Computed values

r²SCAN predicts that a Ga atom (neighbours O at 1.85, 1.85 and 1.89 Å; nearest metal Ga at 2.82 Å; 1.41 Å from the defect) with the most spin in its sphere at an O vacancy with one H 2.9 Å away (charge 0; as H on metal; the missing O was bonded to 3 Ga; the metals nearest to the vacant site are Ga at 1.4 Å, Ga at 1.8 Å, Ga at 2.6 Å, Ga at 3.4 Å and Ga at 3.5 Å) in a-Ga2O3 (remark: not checked against measurements; a learned potential made the glass; this method's Ga and In couplings were 30 to 70% too small in two measured radicals; the isotropic part lacks core polarization; this form is never the stable one in HSE06) has a ⁶⁹Ga Fermi-contact hyperfine constant of 2158 MHz, a ⁶⁹Ga hyperfine tensor principal component with the smallest absolute value of 2087 MHz, a ⁶⁹Ga HFC tensor principal value of intermediate magnitude of 2093 MHz and a principal ⁶⁹Ga HFCC (largest in magnitude) of 2295 MHz.

HSE06 on r2SCAN geometries gives a Ga atom (neighbours O at 1.81, 1.83, 1.86 and 1.87 Å; nearest metal Zn at 3.13 Å; 6.2 Å from the defect) at an O vacancy holding one H (charge 0; as H on metal; the missing O was bonded to 2 Ga and 1 Zn; nearest metals Ga at 1.8 Å, Ga at 1.8 Å, Zn at 2.2 Å, Ga at 3.0 Å and Zn at 3.1 Å) in non-crystalline Ga-Zn oxide of metal composition Ga:Zn = 2:1 (remark: not checked against measurements; a learned potential made the glass; this method's Ga and In couplings were 30 to 70% too small in two measured radicals; the isotropic part lacks core polarization; this form is never the stable one in HSE06) a ⁶⁹Ga Fermi-contact hyperfine constant of 39.8 MHz, a ⁶⁹Ga hyperfine tensor principal component with the smallest absolute value of 38.2 MHz, a ⁶⁹Ga HFC tensor principal value of intermediate magnitude of 38.5 MHz and a principal ⁶⁹Ga HFCC (largest in magnitude) of 42.7 MHz.